Calculated properties

PBE run on Fe1 Ni2 Pt1 (P2/m) finished: mean distance d_avg of the 12 nearest atoms from the Fe site = 2.610 Å
PBEsol run on As3 Rb1 Zn4 (P4/mmm) finished: bulk modulus B = 38 GPa
PBEsol run on ordered Hf₀.₅Zr₀.₅O₂ (Pmma) finished: density ρ = 4.465 g/cm³, average nearest-neighbor distance = 1.984 Å, unit cell dimension a = 6.455 Å, cell parameter along the b axis = 3.987 Å, unit-cell parameter c = 9.647 Å, mean distance d_avg of the 5 nearest atoms from the Zr site = 2.036 Å
vdW-DF-C09 run on Al1 Sb1 Te3 (R3m) (remark: doubtful) finished: density of states N(E) averaged over approximately EF ± 0.2 eV = 0.078 states/eV per atom